Simulation summary

Q: What does r2SCAN+U give for Ac$_{2}$AlVO$_{6}$ (space group C2/m, no. 12)?
A: The mean Bader charge (Al) is 2.59 e, the mean Bader charge (Ac) is 2.27 e, the mean Bader charge (V) is 1.92 e and the mean Bader charge (O) is -1.51 e.

Q: What does r2SCAN give for Rb$_{2}$NaReO$_{4}$ (space group I$\bar{4}$, no. 82)?
A: The mean Bader charge (Rb) is 0.84 e, the mean Bader charge (Na) is 0.89 e, the mean Bader charge (Re) is 2.16 e and the mean Bader charge (O) is -1.18 e.